According to r2SCAN+rVV10, amorphous HfO2 bearing 6.7 OH per nm², with adsorbed NH2 (undissociated, 0.84 molecules/nm²) (remark: one small patch, and a learned potential made the glass; at best metastable, as a reacted form is lower in r2SCAN+rVV10) has a deformation energy of the surface of 0.17 eV, a deformation energy of the adsorbate of 0.02 eV, an interaction energy of the deformed adsorbate and surface of -1.18 eV, a nonlocal dispersion term of the adsorption energy of -0.17 eV, a zero-point energy change on adsorption of 0.13 eV and a highest harmonic wavenumber of the adsorbate of 3521 cm-1. According to rev-vdW-DF2, the step in which adsorbed CH2C(O)CHCHC(CC)CC and adsorbed O react to give adsorbed CH2C(O)CHCC(CC)CC and adsorbed OH on Ru(10-11) has a C-H distance in the transition state (breaking bond) of 1.55 Å, a H-O distance in the transition state (forming bond) of 1.23 Å, a magnitude of the transition state's imaginary frequency (rigid slab) of 1536 cm-1, a net Bader charge on the adsorbate in the transition state of -2.74 e and a zero-point correction to the forward barrier of -0.16 eV. According to r2SCAN, an O atom (bonded to 2 Ga and 1 Zn; 3.31 Å from the defect) at interstitial H (charge -1; as H on metal; nearest metals In at 1.9 Å, In at 2.0 Å, Zn at 2.2 Å, Ga at 3.2 Å and Zn at 3.3 Å) in reduced-density amorphous InGaZnO4 (ρ = 5.53 g cm⁻³) (remark: not checked against measurements; a learned potential made the glass; usually not the lowest form at this charge; without the cell's charged background, about 0.2 eV higher per unit of positive charge; with the core hole its sign may differ) has an initial-state O 1s binding-energy shift (relative to its element's mean in the defect-free film) of 0.46 eV and an initial-state O 1s binding-energy shift (relative to the same atom without the defect) of 0.06 eV. According to r2SCAN+rVV10 on rescaled r2SCAN geometries, fluorine trapped by the titanium vacancy in cubic TiN (titanium(III) nitride) (No. 225) (F with 3 Ti and 4 N neighbors, incl. Ti vacancy formation, μ_F from HF with H2 as product, μ_Ti from pure Ti) (remark: not checked against measurements) has a solution energy (without zero-point energy) of 6.35 eV and a solution energy (with zero-point energy from r2SCAN) of 6.31 eV. At the RPBE//rev-vdW-DF2 level, the reaction MoCp2Cl2* + H* → MoCp2Cl* + HCl* on Mo(110) (remark: the barrier may be far too high, as the path may not begin at the reactant's lowest pose; probably too high; only an estimate, as no saddle converged) shows an activation barrier from the separately adsorbed reactants of 2.68 eV. According to r2SCAN on HSE06 geometries, B on Si's site in β-Si3N4 (P63/m) (charge 0, spin 1/2, about Cs symmetry, nucleus: N with 1 B at 1.58 Å and 2 Si at 1.73 Å, 2.64 Å from the atom with the most spin, mean of 2 alike) (remark: in a test radical the isotropic part was over 25% off the all-electron value) has an isotropic ¹⁴N hyperfine coupling a of 2.34 MHz and an axial ¹⁴N hyperfine coupling b (A∥ = a + 2b) of 1.50 MHz. According to ωB97M-V/SMD//B3LYP-D4 with no outer waters, the aqueous conversion of [Y(OH)3(H2O)4] (capped octahedral, singlet) to [Y(OH)3(H2O)2] (trigonal bipyramidal, singlet) (balanced with H2O(l)) (remark: not checked against measurements) has a standard Gibbs energy change at 25 °C of -3.0 kJ/mol. At the HSE06 (partly with r2SCAN force constants) + T-matrix and Boltzmann transport level, C_i in cubic BN (boron nitride) (No. 216) (q = +1, S = 1/2, n_def = 1 × 10²⁰ cm⁻³, no scattering by free electrons or holes) (remark: the same calculation in r2SCAN missed its lab check on dopants that give free carriers; the defect's scattering is probably a little low; leaves out scattering by the defect's spin or reorientation; from a small supercell, whose images affect the defect strongly) shows a lattice thermal conductivity at 300 K (free paths limited by boundaries to 20 nm) of 55.2 W/(m K), a lattice thermal conductivity at 300 K (free paths limited by boundaries to 100 nm) of 129 W/(m K) and a lattice thermal conductivity at 300 K (free paths limited by boundaries to 1000 nm) of 236 W/(m K). At the optB88-vdW//r2SCAN+rVV10 level, the reaction O-H* + Ru(EtCp)(NC4H4) → O-Ru(EtCp)* + pyrrole (Ru(EtCp)(NC4H4) = (ethylcyclopentadienyl)(pyrrolyl)ruthenium) at a full inhibitor layer of bis(dimethylamino)dimethylsilane (bound by SiMe2(NMe2)2 + H* → SiC4H12N* + C2H7N; 0.7 per nm²) on amorphous SiO2 with a methylated surface, used as a model of SiOCH, having 2.8 Si-CH3 and 1.4 OH per square nanometer (slab cell with a surface area of 1.45 nm²) (remark: not checked against measurements; from a constrained structure, not a true saddle; one patch of a glass that a learned potential made; the slab may have a lower form; the true top may be higher) shows a transition-state energy (relative to the separated reactants) of 0.19 eV, an activation barrier (from the adsorbed state) of 1.11 eV and a shift of the transition-state energy by the inhibitor (inhibited less uninhibited surface, each at its best site) of 0.36 eV. At the optB88-vdW//rev-vdW-DF2 level, the loss of one H atom from adsorbed CH3N(CH3)CHO to the Cu(111) surface, leaving CH3N(CH3)CO* and H* (remark: not checked against measurements) shows a reaction energy (each species adsorbed separately) of 0.48 eV. At the RPBE on r2SCAN+rVV10 geometries level, Ni single atom + V_Se(top) in free-standing 1T-PtSe2 monolayer (remark: not checked against measurements; this method shows no barrier at that structure) shows a barrier to pass through the sheet from where it lands (from below) of -0.02 eV. At the PBE0-D3(BJ)//ωB97X-D3(BJ) level, the unimolecular decomposition of CHFClBr(g) to CHFCl(g) and Br(g) (remark: not checked against measurements) shows a bond dissociation energy at 0 K of 2.68 eV.